Computed values

In2Al3N5 in R3m, #160 (at 15 GPa) was studied in r2SCAN, where its theoretical bandgap energy equals 1.52 eV.
Within GW (G₀W₀@r2SCAN), Al5P2AsSb2 in I-4m2 is found to have a theoretical bandgap energy of 1.63 eV.
Within GW (G₀W₀@PBEsol), Sr2TlInBr5Cl in P1, #1 is found to have a theoretical bandgap energy of 5.38 eV.
InI in Cmcm, #63 was studied in HSE06, where its theoretical bandgap energy equals 1.87 eV.